When Mg2CuInS4 in I-42m, #121 is calculated with LDA (remark: doubtful: it includes the strain energy of another functional's geometry), the enthalpy of formation is -1.03 eV atom⁻¹.